DFT-HSE06 run on PtIr5 (Cmmm) finished: lowest zone-center optical phonon frequency (negative if imaginary) = 115.6 cm^-1